We ran r2SCAN meta-GGA on the (1 0 0) surface of La$_2$SnO [P2$_1$/c] and found that its specific surface energy is 0.58 J/m². We ran HSE06 hybrid DFT on LiAuO$_2$ [C2/m] and found that its theoretical smallest direct gap is 3.36 eV and its theoretical band gap in the presence of spin-orbit coupling is 3.06 eV. When TmAuS2 [R-3m] is calculated with r2SCAN meta-GGA, the cell volume per atom is 25.5 Å3/atom. We ran r²SCAN+U on CuNiO$_2$ [I4$_1$/amd] and found that its bulk elastic modulus is 188 GPa. When Sr2LaAlO5 [Ima2] is calculated with r²SCAN+rVV10, the cell volume per atom is 14.2 Å3/atom. We ran r2SCAN meta-GGA on Sc$_3$CO$_2$ [P$\bar{3}$m1] and found that its net magnetic moment μ is 0.00 μB/atom. When Cu$_{29}$Be$_3$Ge$_4$ [C2/m] is calculated with r2SCAN meta-GGA, the cell volume per atom is 11.5 Å3/atom. When AgTa$_2$Se$_4$ [Pmc2$_1$] is calculated with r2SCAN meta-GGA, the D$_{calc}$ is 8.10 g/cc, the formation energy with respect to competing phases is 44 meV atom⁻¹, the cohesive energy of the solid is 4.89 eV/atom and the DOS at the Fermi level is 0.07 per eV per atom. When a neutral vacant nitrogen site (Va$_\text{N}$) in CuNi$_{15}$Th$_{16}$N$_{32}$ [I4/m] is calculated with r2SCAN meta-GGA, the total magnetic moment change ΔM upon vacancy formation is 0.46 μ_B. We ran r2SCAN meta-GGA on the (10-1) surface of ScTi2N3 [C2/m] and found that its work function φ is 2.46 eV. We ran HSE06 hybrid DFT on Mn$_3$Po(SeO$_3$)$_8$ [P$\bar{1}$] (remark: the magnetic order is undecided) and found that its net magnetic moment μ is 0.08 μB/atom. When K$_2$La$_2$AlNb$_2$O$_{10}$ [I4/mmm] is calculated with r2SCAN meta-GGA, the modulus of elasticity in shear is 60 GPa and the Young's modulus is 154 GPa.